DFT results

| compound | symmetry | system | theory | surface energy per unit area [J m-2] |
|---|---|---|---|---|
| Ca$_{3}$Au$_{4}$(14-50) surface | R-3 | terminated by Au over Ca | r2SCAN | 0.72 |
| Ti$_{4}$TaN$_{4}$(1 0 1) surface | I4/m | terminated by Ti over N and Ti | r2SCAN | 2.56 |
| Ni$_{3}$Cu(10-14) surface | R-3m | terminated by Ni$_{3}$Cu over Ni$_{3}$Cu | r2SCAN | 1.98 |
| ruthenium monoboride(0001) surface | P-6m2 | terminated by a half-occupied layer of B over Ru | r2SCAN | 3.94 |
| Pt5AgSi | P4/mmm | (100) surface, ending in half a plane of Pt2Ag over Pt3Si | r2SCAN | 1.78 |
| NiRhF$_{6}$(0001) surface | R-3 | terminated by a half-occupied layer of Ni over 3 F | r2SCAN | 0.61 |
| Pd$_{5}$InP(1 1 2) surface | P4/mmm | terminated by 2 Pd over PdInP | r2SCAN | 1.37 |
| Rb2Ni(SeO4)2·6H2O | P21/c | (10-2) surface, ending in half a plane of H over half a plane of H and H | r²SCAN+U | 0.22 |